compound; system; theory; remark; result
Be-doped AlSb (F-43m, 2.7×10²⁰ cm⁻³, 1.56% of Al sites substituted); periodically arranged neutral impurities, cell dimensions from r2SCAN+rVV10 for the undoped crystal, no spin-orbit interaction; LAK on r2SCAN geometries; not checked against measurements; "energy of the conduction valley at L relative to the band edge (undoped host) 0.216 eV; change on doping in the energy of the conduction valley at L relative to the band edge -0.005 eV; energy of the conduction valley at Γ relative to the band edge (undoped host) 0.706 eV; change on doping in the energy of the conduction valley at Γ relative to the band edge -0.008 eV"
GaP (F-43m) with O on 6.25% of the P sites (1.5×10²¹ cm⁻³); periodic array of neutral dopants, at the undoped r2SCAN lattice, no spin-orbit coupling; TASK on r2SCAN geometries; not checked against measurements; "energy of the conduction valley at L relative to the band edge (undoped host) 0.239 eV; energy of the conduction valley at Γ relative to the band edge (undoped host) 0.808 eV"
SiGe (F-43m) with V on 1.56% of the Si sites (3.7×10²⁰ cm⁻³); ordered alloy, periodic array of neutral dopants, at the undoped r2SCAN lattice, no spin-orbit coupling; TASK on r2SCAN geometries; not checked against measurements; energy of the conduction valley at L relative to the band edge (undoped host) 0.541 eV
GaAs (F-43m) with a substitutional phosphorus concentration of 1.4×10²¹ cm⁻³ (6.25% of the arsenic sublattice); neutral dopants in a periodic supercell, undoped r2SCAN lattice parameters, without SOC; LAK on r2SCAN geometries; not checked against measurements; "energy of the conduction valley at L relative to the band edge (undoped host) 0.276 eV; change on doping in the energy of the conduction valley at L relative to the band edge -0.006 eV"
GaSb (F-43m) with a substitutional silicon concentration of 1.1×10²¹ cm⁻³ (6.25% of the gallium sublattice); periodically arranged neutral impurities, cell dimensions from r2SCAN+rVV10 for the undoped crystal, no spin-orbit interaction; LAK on r2SCAN geometries; not checked against measurements; "energy of the conduction valley at L relative to the band edge (undoped host) 0.132 eV; change on doping in the energy of the conduction valley at L relative to the band edge 0.047 eV; energy of the conduction valley at 0.81 of the way from Γ to X relative to the band edge (undoped host) 0.467 eV; change on doping in the energy of the conduction valley at 0.81 of the way from Γ to X relative to the band edge 0.059 eV"
AlSb (F-43m) with Mg on 6.25% of the Al sites (1.1×10²¹ cm⁻³); periodic array of neutral dopants, at the undoped r2SCAN+rVV10 lattice, no spin-orbit coupling; TASK on r2SCAN geometries; not checked against measurements; "energy of the conduction valley at L relative to the band edge (undoped host) 0.373 eV; energy of the conduction valley at Γ relative to the band edge (undoped host) 0.956 eV; change on doping in the energy of the conduction valley at Γ relative to the band edge 0.025 eV"